According to r2SCAN+rVV10, BaZn2P2 [I4/mmm] has a heat of formation of -0.83 eV/atom.
At the r2SCAN with independent particles and r2SCAN's gap level, AgSiAs [R3m] shows an ε∞ (IPA) of 11.63 and a difference in optical absorption threshold between polarizations of 0.03 eV.
According to r2SCAN, for the best-conducting or the mean polarisation, PbPd₄Te₃ [Imm2] has a lowest plasmon excitation energy (polarization-averaged or polarized along the best-conducting direction) of 15.82 eV.
According to r2SCAN+rVV10, Cu₄SeCl₄ [I4̄] has an atomic volume of 20.7 A^3/atom.
According to r2SCAN, YBiBr₆ [P312] has a computed smallest valence-to-conduction band separation at the same k-point of 4.02 eV.
At the HSE06 level, LiCaAs [Pnma] shows a computed bandgap energy of 1.83 eV.
At the r2SCAN level, KBaSb₂O₆ [Fm3̄m] shows a net magnetic moment μ of 0.00 μ_B/atom.
At the r2SCAN with independent particles and rev-vdW-DF2's gap level, MgIn2Te4 [P-42m] shows an ε∞ (IPA) of 9.62 and a difference in optical absorption threshold between polarizations of 0.13 eV.
At the r2SCAN level, PdCu₃Zn₄ [Im3̄m] shows a lowest principal plasma energy of 8.58 eV, a total solar absorptance of a smooth, flat surface of 17 %, a plasmonic FOM (−Re ε/Im ε) at 633 nm of 5.25, a reflectivity at 633 nm of 92 % and a T_vis (daylight, 10 nm thick film) of 60 %.
At the r2SCAN+rVV10 level, Pb₄SCl₆ [Imm2] shows a lowest zone-centre optical mode frequency of -31 1/cm and a highest Γ-point phonon frequency including LO–TO splitting of 314 1/cm.
At the r2SCAN+rVV10 level, MgAl₂Cl₆ [R3̄] shows a net magnetic moment μ of 0.00 μ_B/atom.
According to r2SCAN+rVV10, MoO₃·2H₂O [P2₁] has a heat of formation of -1.47 eV/atom. In the lab, H2MoO4(H2O) (P21/c) shows a formation enthalpy of -1360 kJ/mol, or -1.41 eV/atom (298 K, yellow form).